S-doped Σ11 (113)[1-10] symmetric tilt grain boundary in fcc Cu, one solute atom per 0.85 nm²; r2SCAN (remark: this method missed its lab check); solute binding energy at the most stable site relative to a substitutional site in bulk Cu, negative if bound -0.38 eV